Simulation summary

When monoclinic Hf2ZrTaSe8 in Pm is calculated with vdW-DF2 (remark: doubtful: it includes the strain energy of another functional's geometry), the ΔEf is -1.12 eV/atom.
When monoclinic Ti2Se in C2/m is calculated with mBEEF (remark: doubtful: it includes the strain energy of another functional's geometry), the ΔEf is -0.80 eV/atom.
When hexagonal TiTe2 in P63mc is calculated with MACE-MPA-0 (machine-learned potential) (remark: doubtful: it includes the strain energy of another functional's geometry), the ΔEf is -0.72 eV/atom. When TiTe2 (P-3m1) is measured, the formation enthalpy is -50.9 kcal/mol.
When tetragonal Cs2ZnF5 in P4/mmm is calculated with SevenNet-l3i5 (machine-learned potential), the ΔEf is -2.33 eV/atom.
We ran DFT-PBEsol on MgAu2Sn in Fm-3m and found that its ΔEf is -0.33 eV/atom.
We ran PET-MAD-S 1.6 (machine-learned potential) on tetragonal Mo4Rh5Zn in P4/mmm and found that its ΔEf is -0.22 eV/atom.
When trigonal PtAgF6 in P-31c is calculated with MS-B86bl (remark: doubtful: it includes the strain energy of another functional's geometry), the ΔEf is -1.07 eV/atom.
We ran r²SCAN+D3(BJ) on monoclinic TaS5 in P21/m and found that its ΔEf is -0.64 eV/atom.